First-principles data

At the r²SCAN level, Y2O4 (space group C2/m) shows a ΔEf of -3.23 eV per atom.
At the r2SCAN+rVV10 level, LiNbO2 (space group P63/mmc) shows a ΔEf of -2.65 eV per atom.
According to r²SCAN, Hf4C3P (space group R-3m) has a ΔEf of -1.15 eV per atom.
According to LDA, chalcopyrite magnesium germanium diphosphide has a ΔEf of -0.30 eV per atom.
At the r²SCAN level, PaCaLiF8 (space group Pmmm) shows a ΔEf of -3.90 eV per atom.
According to r²SCAN, Al2Ti3O (space group P4132) has a ΔEf of -1.28 eV per atom.
According to r²SCAN, YTi2N (space group Cmmm) has a ΔEf of -0.91 eV per atom.
According to r2SCANh, SnMnSr2O6 (space group Fm-3m) has a ΔEf of -2.49 eV per atom.
According to r2SCAN+rVV10, Au2I3Cl (space group P-1) has a ΔEf of -0.12 eV per atom.
At the r2SCAN+U level, CrSr2SbO6 (space group C2/m) shows a ΔEf of -2.62 eV per atom.
At the r²SCAN level, NiBaGe (space group Pnma) shows a ΔEf of -0.55 eV per atom.
At the r²SCAN level, Ti3Si (space group P63/mmc) shows a ΔEf of -0.48 eV per atom.
At the r²SCAN level, dicobalt carbide (Co2C) (space group Pnnm) shows a ΔEf of 0.25 eV per atom. When Co2C (Pnnm) is measured, the formation enthalpy is 16.72 kJ/mol (298 K).
At the r2SCAN+rVV10 level, Na2LiP3O9·4H2O (space group P-1) shows a ΔEf of -1.84 eV per atom.
At the r²SCAN level, AlZn2AgS4 (space group I-4) shows a ΔEf of -0.92 eV per atom.
At the r²SCAN level, Lu2BaTe4 (space group Pnma) shows a ΔEf of -1.75 eV per atom.